Calculated properties

We ran DFT (PBE) on a sheet of MoSe2 (two layers, turned 180°, Se over Mo) and found that its E_vac − E_VBM is 5.08 eV.